Computed values

CaNi in P6_3/mmc, No. 194
functional: PBEsol+DMFT
largest long-lived d-shell local moment in the paramagnetic state: 0.136 μB
largest instantaneous d-shell moment m_inst: 0.889 μB
quasiparticle mass renormalization: 1.353

Cs2PdTe2 in Immm, No. 71
functional: PBEsol+DMFT
largest long-lived d-shell local moment in the paramagnetic state: 0.000 μB
largest instantaneous d-shell moment m_inst: 0.704 μB

HfCoCuAl in Pmm2, on the lattice of TiCoCuAl
functional: PBEsol+DMFT
largest long-lived d-shell local moment in the paramagnetic state: 0.147 μB
largest instantaneous d-shell moment m_inst: 1.397 μB

Ti3ZnGa3Ge2 in P-62m, No. 189
functional: PBEsol+DMFT
largest long-lived d-shell local moment in the paramagnetic state: 0.209 μB
largest instantaneous d-shell moment m_inst: 1.681 μB
quasiparticle mass renormalization: 1.231

CuSeO3 in P-1, at 4 GPa
functional: PBEsol+DMFT
remark: not the ground state
largest long-lived d-shell local moment in the paramagnetic state: 0.884 μB
largest instantaneous d-shell moment m_inst: 0.953 μB

Mg2TiO4 in P-3m1, No. 164, +3% shear, axes [1-100] and [0001]
functional: PBEsol+DMFT
largest long-lived d-shell local moment in the paramagnetic state: 0.040 μB
largest instantaneous d-shell moment m_inst: 1.223 μB

ZrNbCN in P4/mmm, No. 123
functional: PBEsol+DMFT
largest long-lived d-shell local moment in the paramagnetic state: 0.059 μB
largest instantaneous d-shell moment m_inst: 1.648 μB
quasiparticle mass renormalization: 1.062

CaTiZnGa in F-43m, No. 216, keeping the CaScZnGa lattice
functional: PBEsol+DMFT
largest long-lived d-shell local moment in the paramagnetic state: 1.212 μB
largest instantaneous d-shell moment m_inst: 2.014 μB
quasiparticle mass renormalization: 2.114

HfFe4Pd in F-43m, No. 216
functional: PBEsol+DMFT
largest long-lived d-shell local moment in the paramagnetic state: 1.565 μB
largest instantaneous d-shell moment m_inst: 2.265 μB
quasiparticle mass renormalization: 3.583

LaRuIrB2 in I-4m2, on the lattice of LaRuCoB2
functional: PBEsol+DMFT
largest long-lived d-shell local moment in the paramagnetic state: 0.074 μB
largest instantaneous d-shell moment m_inst: 1.481 μB
quasiparticle mass renormalization: 1.043

NiRhAl2 in Fm-3m, No. 225
functional: PBEsol+DMFT
largest long-lived d-shell local moment in the paramagnetic state: 0.093 μB
largest instantaneous d-shell moment m_inst: 1.088 μB
quasiparticle mass renormalization: 1.182

L12 Pd3Sn in Pm-3m, No. 221
functional: PBEsol+DMFT
largest long-lived d-shell local moment in the paramagnetic state: 0.000 μB
largest instantaneous d-shell moment m_inst: 0.673 μB
quasiparticle mass renormalization: 1.026

Pd2Cu in I4/mmm, No. 139, keeping the Au2Cu lattice
functional: PBEsol+DMFT
largest long-lived d-shell local moment in the paramagnetic state: 0.077 μB
largest instantaneous d-shell moment m_inst: 0.628 μB
quasiparticle mass renormalization: 1.103

Mn2Fe4AlIn5 in I4/mmm
functional: PBEsol+DMFT
largest long-lived d-shell local moment in the paramagnetic state: 3.225 μB
largest instantaneous d-shell moment m_inst: 3.425 μB

Nb2MoCo in P4/mmm
functional: PBEsol+DMFT
largest long-lived d-shell local moment in the paramagnetic state: 0.654 μB
largest instantaneous d-shell moment m_inst: 1.737 μB
quasiparticle mass renormalization: 1.669

NiSn4 in I4/mmm, No. 139
functional: PBEsol+DMFT
largest long-lived d-shell local moment in the paramagnetic state: 0.051 μB
largest instantaneous d-shell moment m_inst: 0.945 μB
quasiparticle mass renormalization: 1.076